Computed values

r²SCAN gives the (11-20) surface of MgPbSnSe3 in P3m1 (6.2 Å thick film) a surface energy of 0.47 J/m2.